With RPBE//r2SCAN+rVV10, we obtain for the etch step (*O)3Si(CH3) + HF(g) + NH3(g) → (*O)2SiF(CH3) + *OH + NH3(g) (HF breaking the Si-O back bond, with NH3 as the proton's relay) on α-cristobalite SiO2(101) surface with 4.9 Si-CH3 groups per nm² (1.63 nm² cell) (remark: not checked against measurements; a better way to the gas may need less) a desorption energy E_des of the volatile product of -0.46 eV.